Within vdW-DF-cx, Sn6AsTe3S2 (C2/m, no. 12) (remark: doubtful: it includes the strain energy of another functional's geometry) is found to have a heat of formation of -0.34 eV/atom. SrCaZn2O4 (Pmn2_1, no. 31) was studied in DFT (r2SCAN), where its heat of formation equals -2.37 eV/atom. perovskite LaTiO3 (Pnma, no. 62) was studied in DFT (r2SCAN), where its heat of formation equals -3.51 eV/atom. Within vdW-DF3-opt1, In3GaP3Sb (Amm2, no. 38) is found to have a heat of formation of -0.18 eV/atom. Pd4Au5 (Immm, no. 71) was studied in DFT (LDA) (remark: doubtful: it includes the strain energy of another functional's geometry), where its heat of formation equals -0.03 eV/atom. Nb5Co4Ru2Pt (Imm2) was studied in hybrid DFT (HSE06) (remark: doubtful: it includes the strain energy of another functional's geometry), where its heat of formation equals -0.01 eV/atom. Ti2HgCl4 (C2/m) was studied in r²SCAN+rVV10 (remark: doubtful: it includes the strain energy of another functional's geometry), where its heat of formation equals -1.51 eV/atom. Pd5PtAl2 (I4/mmm, no. 139) was studied in DFT (PBEsol), where its heat of formation equals -0.65 eV/atom.